Calculated properties

[DD-PBE0] Cl on O's site in amorphous In2O3, at an O site originally bonded to In at 2.12 Å, In at 2.15 Å, In at 2.17 Å, In at 2.47 Å (remark: a learned potential made the glass; not checked against measurements; one site in one model): energy of the oxygen vacancy filling reaction with half a molecule of Cl2 (defect charge 0 unfilled and +1 filled, Fermi level at the conduction band minimum, negative if favoured) = -1.79 eV, energy of the oxygen vacancy filling reaction with half a molecule of Cl2 (defect charge +2 unfilled and +1 filled, Fermi level at the conduction band minimum, negative if favoured) = -1.56 eV